{"formula": "aqueous C5H11NO2S", "case": "singlet, protonated at amine N; ligand, in any protonation state: L-methioninate", "xc": "ωB97M-V/SMD//B3LYP-D4 with 12 explicit outer waters", "mean IAO-derived total charge carried by the outer-shell waters [e]": -0.15}
{"formula": "water-solvated C3H6O3", "case": "singlet, protonated at alcohol O and carboxyl O; ligand, in any protonation state: L-lactate", "xc": "ωB97M-V/SMD//B3LYP-D4 with 12 explicit outer waters", "mean IAO-derived total charge carried by the outer-shell waters [e]": 0.04}
{"formula": "aqueous species Ti(OH)(H2O)5³⁺", "case": "octahedral coordination, spin singlet", "xc": "ωB97M-V/SMD//B3LYP-D4 with 12 explicit outer waters", "mean IAO-derived total charge carried by the outer-shell waters [e]": 1.09}
{"formula": "aqueous C4H16N3³⁺", "case": "singlet, protonated at amine N ×3; ligand, in any protonation state: diethylenetriamine", "xc": "ωB97M-V/SMD//B3LYP-D4 with 12 explicit outer waters", "mean IAO-derived total charge carried by the outer-shell waters [e]": 0.47}
{"formula": "aqueous [Pt(OH)4]²⁻", "case": "square planar, singlet", "xc": "ωB97M-V/SMD//B3LYP-D4 with 12 explicit outer waters", "mean IAO-derived total charge carried by the outer-shell waters [e]": -0.77}
{"formula": "aqueous [NbO(OH)2(H2O)3]⁺", "case": "octahedral, singlet", "xc": "ωB97M-V/SMD//B3LYP-D4 with 12 explicit outer waters", "mean IAO-derived total charge carried by the outer-shell waters [e]": 0.47}
{"formula": "[Pt(OH)2(H2O)2] in aqueous solution", "case": "S = 0 state in square-planar geometry", "xc": "ωB97M-V/SMD//B3LYP-D4 with 12 explicit outer waters", "mean IAO-derived total charge carried by the outer-shell waters [e]": 0.00}
{"formula": "aqueous [Au(OH)2(H2O)2]⁺", "case": "square planar, singlet", "xc": "ωB97M-V/SMD//B3LYP-D4 with 12 explicit outer waters", "mean IAO-derived total charge carried by the outer-shell waters [e]": 0.37}